Calculated properties

HISS predicts that O on C's site next to a vacancy of C in 4H-SiC in P63mc (on the hexagonal site of C and the quasi-cubic site of C, net spin 0 μB at charge +2 and 1 μB at charge +1) (remark: such values missed their lab check) has a relaxation energy (charge +2, from the geometry of charge +1) of 0.61 eV, a Huang Rhys factor (charge +2, from the geometry of charge +1) of 14, an effective phonon energy (charge +2, along the +2/+1 configuration coordinate) of 41 meV, a relaxation energy (charge +1, from the geometry of charge +2) of 0.63 eV, a Huang Rhys factor (charge +1, from the geometry of charge +2) of 13 and an effective phonon energy (charge +1, along the +2/+1 configuration coordinate) of 44 meV.
r2SCAN gives As_Al in corundum (Al2O3) (net spin moment: 0 μB for charge -2, 1 μB for charge -3) (remark: one charge is never the lowest (negative U); from an extrapolated curve; such values missed their lab check) a relaxation energy (charge -3, from the geometry of charge -2) of 1.93 eV and a Huang Rhys factor (charge -3, from the geometry of charge -2) of 43.
HSE06 predicts that S on O's site next to a vacancy of O in monoclinic HfO2 in P21/c (on the O site with 3 Hf neighbours at a mean 2.08 Å and the O site with 3 Hf neighbours at a mean 2.08 Å, net spin 1 μB at charge +1 and 0 μB at charge 0, in a metastable form at charge 0) (remark: such values missed their lab check) has a relaxation energy (charge +1, from the geometry of charge 0) of 0.93 eV, a Huang Rhys factor (charge +1, from the geometry of charge 0) of 33, an effective phonon energy (charge +1, along the +1/0 configuration coordinate) of 22 meV, a relaxation energy (charge 0, from the geometry of charge +1) of 0.85 eV, a Huang Rhys factor (charge 0, from the geometry of charge +1) of 30 and an effective phonon energy (charge 0, along the +1/0 configuration coordinate) of 21 meV.
HSE06 predicts that B_i in alpha-quartz SiO2 in P3_221, #154 (total magnetization (μB): 1 for q = 0, 0 for q = -1, metastable minimum for q = -1) (remark: one charge is never the lowest (negative U); a lower electronic state was found; such values missed their lab check) has a relaxation energy (charge 0, from the geometry of charge -1) of 2.43 eV and a relaxation energy (charge -1, from the geometry of charge 0) of 2.28 eV.